Calculated properties

According to GGA-PBEsol, Ti$_{4}$MgCaO$_{10}$ in Amm2 has a calculated band gap of 2.73 eV.

At the PET-OMAD-S+D3(BJ) (machine-learned potential) level, Ga$_{4}$In$_{2}$TeS$_{3}$Se$_{2}$ in Cm (under +4.5% shear between [010] and [001]) shows an energy relative to the unstrained cell of 1.305 meV/atom and a shear stress of 0.385 GPa.

According to AM05, niningerite (MgS) has a calculated band gap of 2.77 eV.

At the PBEsol+D3(BJ) level, GeO$_{2}$ in Ama2 (remark: doubtful) shows a hole mass (harmonic mean over directions) of 4.063 m_e.

At the r²SCAN level, MgSnS2 in Pmm2 shows an energy relative to the Pmmm order of 2.209 meV/atom.

According to rVV10, C$_{6}$H$_{17}$SbN$_{2}$O$_{5}$ in P$\bar{1}$ has a mean electron effective mass of 1.25 m_e.

At the r²SCAN+D3(BJ) level, Sb$_{2}$STe$_{2}$ in C2/m shows a volume of 32.8 Å³/atom.

At the TASK level, NaHCl2 in Pnnm (+4.5% uniaxial strain along [010]) (remark: doubtful) shows a mean electron effective mass of 2.02 m_e.

At the r²SCAN level, RhPdNi2Sn2 in P4mm shows a volume of 15.6 Å³/atom.

According to PET-OMat-S (machine-learned potential), MnFePd2Ni4 in P4/mmm has a bulk modulus of 168 GPa.

According to SevenNet-l3i5+D3(BJ) (machine-learned potential), NbAlSr$_{2}$O$_{6}$ in P4/mmm has a bulk modulus of 168 GPa.

According to HSE, Ga$_{6}$Ba in Cmcm has a formation energy of -0.29 eV/atom.

At the LAK level, HfFe4Zr in F-43m shows a calculated band gap of 0.00 eV.

According to GGA-PBEsol, Al$_{7}$P$_{4}$As$_{3}$ in R3m has a volume of 21.5 Å³/atom.

At the r²SCAN+D3(BJ) level, PtZr$_{2}$HfS$_{8}$ in P2/m (fixed HfZr$_{2}$PtSe$_{8}$ cell) shows a calculated smallest direct gap of 1.553 eV.

According to MACE-MPA-0 (machine-learned potential), NiAg2CuIn2 in P3m1 (remark: without LO-TO splitting) has a highest zone-center phonon frequency of 175 cm-1.